Calculated properties

second transition state in the aqueous cleavage of the Si-O bond of SiH(CH3)2-OSiH3 (a cluster model of a silylated oxide or low-k film) by water (helped by H3PO4), 3 further explicit waters, etchant at 1 mol/L, associative path; at this point: Si-O breaks and H transfer by ωB97M-V/SMD//B3LYP-D4 -> Si–O(leaving group) Wiberg bond index 0.19, IAO charge on the central Si atom 1.35 e, IAO partial charge of the leaving oxygen atom -0.87 e
second transition state in the aqueous cleavage of the Si-O bond of Si(OSiH3)2(O⁻)-OSiH3 (a cluster model of SiO2 in an alkali) by water (helped by H3PO4), 3 further explicit waters, etchant at 1 mol/L, associative path; at this point: H transfer by ωB97M-V/SMD//B3LYP-D4 -> Si–O(leaving group) Wiberg bond index 0.52, IAO charge on the central Si atom 1.86 e, IAO partial charge of the leaving oxygen atom -0.99 e
the second transition state in the aqueous cleavage of the Si-O bond of Si(OSiH3)(OH)2-OSiH3 (a cluster model of SiO2) by OH⁻, 1 further explicit water, etchant at 1 mol/L, associative path; at this point: Si-O breaks by ωB97M-V/SMD//B3LYP-D4 -> Si–O(leaving group) Wiberg bond index 0.24, IAO charge on the central Si atom 1.88 e, IAO partial charge of the leaving oxygen atom -1.06 e
first transition state in the aqueous cleavage of the Si-O bond of Si(OH)3-OGe(OH)3 (a cluster model of SiGe's oxide) by OH⁻ with N(CH3)4⁺, 3 further explicit waters, etchant at 1 mol/L, its parts already together, associative path; at this point: Si-O forms and H transfer by ωB97M-V/SMD//B3LYP-D4 -> Si–O(leaving group) Wiberg bond index 0.68, IAO charge on the central Si atom 1.86 e, IAO partial charge of the leaving oxygen atom -0.99 e, Si-O WBO (bond being formed) 0.43
the first intermediate in the aqueous cleavage of the Si-O bond of Si(OH)2F-OH by HF with HCl, 3 further explicit waters, etchant at 1 mol/L, its parts already together, associative path; at this point: adduct by ωB97M-V/SMD//B3LYP-D4 -> Si–O(leaving group) Wiberg bond index 0.64, IAO charge on the central Si atom 1.97 e, IAO partial charge of the leaving oxygen atom -0.85 e
second transition state in the aqueous cleavage of the Si-O bond of Si(OH)3-OAs(OH)2 (a cluster model of arsenic-doped oxide) by H3PO4 with H3O⁺, 3 further explicit waters, etchant at 1 mol/L, its parts already together, associative path; at this point: Si-O breaks and 2 H transfers by ωB97M-V/SMD//B3LYP-D4 -> Si–O(leaving group) Wiberg bond index 0.49, IAO charge on the central Si atom 1.87 e, IAO partial charge of the leaving oxygen atom -0.84 e
second intermediate in the aqueous cleavage of the Si-O bond of Si(OH)2F-OH by water, 3 further explicit waters, in pure water, associative path; at this point: adduct by ωB97M-V/SMD//B3LYP-D4 -> Si–O(leaving group) Wiberg bond index 0.51, IAO charge on the central Si atom 1.92 e, IAO partial charge of the leaving oxygen atom -0.84 e
first intermediate in the aqueous cleavage of the Si-O bond of Si(OH)2F-OH by F⁻ with NH4⁺, 3 further explicit waters, etchant at 1 mol/L, its parts already together, associative path; at this point: adduct by ωB97M-V/SMD//B3LYP-D4 -> Si–O(leaving group) Wiberg bond index 0.67, IAO charge on the central Si atom 1.95 e, IAO partial charge of the leaving oxygen atom -0.89 e
second intermediate in the aqueous cleavage of the Si-O bond of Si(OH)3-OSO2OH (a cluster model of SiO2 in sulfuric acid) by HO2⁻ (keeping its O-O bond), 3 further explicit waters, etchant at 1 mol/L, associative path; at this point: adduct by ωB97M-V/SMD//B3LYP-D4 -> Si–O(leaving group) Wiberg bond index 0.46, IAO charge on the central Si atom 1.85 e, IAO partial charge of the leaving oxygen atom -0.97 e
the intermediate in the aqueous cleavage of the Si-O bond of Si(C6H5)(OH)2-OSiH3 (a cluster model of a low-k film or a silane's monolayer) by acid hydrolysis with H3O⁺, 3 further explicit waters, etchant at 1 mol/L, associative path; at this point: adduct by ωB97M-V/SMD//B3LYP-D4 -> Si–O(leaving group) Wiberg bond index 0.42, IAO charge on the central Si atom 1.78 e, IAO partial charge of the leaving oxygen atom -0.86 e
intermediate 1 in the scission of the Si-O bond of SiO2 (cluster model SiF3-OSi(OH)3) by HF in an aqueous medium, 1 further explicit water, etchant at 1 mol/L, associative path; at this point: adduct by ωB97M-V/SMD//B3LYP-D4 -> Si–O(leaving group) Wiberg bond index 0.67, IAO charge on the central Si atom 2.07 e, IAO partial charge of the leaving oxygen atom -1.03 e
first transition state in the aqueous cleavage of the Si-O bond of Si(OSiH3)(CH3)2-OSiH3 (a cluster model of a low-k organosilicate) by HF with H3PO4, 3 further explicit waters, etchant at 1 mol/L, its parts already together, associative path; at this point: Si-F forms and H transfer by ωB97M-V/SMD//B3LYP-D4 -> Si–O(leaving group) Wiberg bond index 0.56, IAO charge on the central Si atom 1.66 e, IAO partial charge of the leaving oxygen atom -0.99 e, Si-F WBO (bond being formed) 0.22
third transition state in the aqueous cleavage of the Si-O bond of Si(C6H5)(OH)2-OSiH3 (a cluster model of a low-k film or a silane's monolayer) by HF with H3O⁺, 3 further explicit waters, etchant at 1 mol/L, its parts already together, associative path; at this point: H transfer by ωB97M-V/SMD//B3LYP-D4 -> Si–O(leaving group) Wiberg bond index 0.34, IAO charge on the central Si atom 1.83 e, IAO partial charge of the leaving oxygen atom -0.85 e
fifth transition state in the aqueous cleavage of the Si-O bond of SiF3-OHf(OH)3 (a cluster model of a silicate of Hf) by HF, 3 further explicit waters, etchant at 1 mol/L, associative path; at this point: Si-O breaks by ωB97M-V/SMD//B3LYP-D4 -> Si–O(leaving group) Wiberg bond index 0.09, IAO charge on the central Si atom 2.03 e, IAO partial charge of the leaving oxygen atom -0.84 e
second intermediate in Si–O bond cleavage of SiF3-OSi(OH)3 (SiO2 cluster model) by HF in water, 4 further explicit waters, etchant at 1 mol/L, associative path; at this point: adduct by ωB97M-V/SMD//B3LYP-D4 -> Si–O(leaving group) Wiberg bond index 0.57, IAO charge on the central Si atom 1.98 e, IAO partial charge of the leaving oxygen atom -1.04 e
second transition state in the aqueous cleavage of the Si-O bond of Si(CH2CH2CF3)(OH)2-OSiH3 (a cluster model of a low-k film or a silane's monolayer) by water (helped by H3PO4), 3 further explicit waters, etchant at 1 mol/L, associative path; at this point: H transfer by ωB97M-V/SMD//B3LYP-D4 -> Si–O(leaving group) Wiberg bond index 0.51, IAO charge on the central Si atom 1.76 e, IAO partial charge of the leaving oxygen atom -0.99 e